First-principles data

crystal & case & theory & remark & κL (300 K, defect IFC perturbation only) [W/mK] \\
\hline
cubic AlAs & cobalt replacing aluminum (Co(Al)), charge -1, 3 unpaired electrons, no free-carrier scattering, 1e20 defects/cm³ & HSE06 (partly with r2SCAN force constants) + T-matrix and Boltzmann transport & the same calculation in r2SCAN missed its lab check on dopants that give free carriers; the defect's scattering is probably a little low; leaves out scattering by the defect's spin or reorientation & 75.9 \\